ZnIr₂Y₃ (P4/mmm, tetragonal) by MACE-MPA-0 (machine-learned potential) → ΔE_f -0.67 eV per atom